Calculated properties

Formula, experimental value, Theory, Valence band offset of the film with respect to the substrate [eV], Conduction band offset of the film with respect to the substrate [eV]
BiAlO3(11-20) on a bismuth ferrite (11-20) substrate, -, r2SCAN+rVV10 with HSE06 band edges, -0.571, -0.271
CdZnTe2(100) [zincblende (110)] on a magnesium germanium phosphide (110) substrate, -, r2SCAN+rVV10 with HSE06 band edges, 0.123, -0.434
cubic zinc sulfide (100) on a barium iodide (100) substrate, -, r2SCAN+rVV10 with HSE06 band edges, 0.396, -0.0965
"potassium magnesium fluoride (110) on a rhombohedral lanthanum aluminate (10-14) substrate, lattice match 2", -, r2SCAN+rVV10 with HSE06 band edges, -3.47, 1.08
"trigonal lanthanum oxide (0001) on a silicon(111) substrate, lattice match 2", "the interface of Si with La2O3: valence band offset = 3 eV (Si's edge is the higher, film, XPS), conduction band offset = 2.3 eV (La2O3's edge is the higher, film, XPS)", r2SCAN+rVV10 with HSE06 band edges, -2.26, 1.90
Fm-3m NaF(100) on Imma SiB3(100), -, r2SCAN+rVV10 with HSE06 band edges, -4.36, 2.28
lutetium pyrosilicate (010) on a Ca4As2O(103) substrate, -, r2SCAN+rVV10 with HSE06 band edges, -3.51, 1.35
zinc selenide (110) on a copper niobium sulfide (110) substrate, -, r2SCAN+rVV10 with HSE06 band edges, -0.203, -0.439